Simulation summary

According to HSE06, a vacancy–C defect pair (V_B–C_N) in c-boron nitride (charge -1, spin 1/2, about Cs symmetry, nucleus: B with 4 N at 1.52 to 1.59 Å, 1.52 Å from the atom with the most spin, mean of 2 alike, the lower in isotropic coupling's size of 2 such) has a C_Q(¹¹B) of -0.52 MHz, a nuclear quadrupole coupling asymmetry η of 0.80, a N↑ − N↓ in the atom's Voronoi cell of 0.000 electrons, an atomic s spin population ρ_s (PAW sphere) of -0.003 electrons and an atomic p spin population ρ_p (PAW sphere) of -0.005 electrons.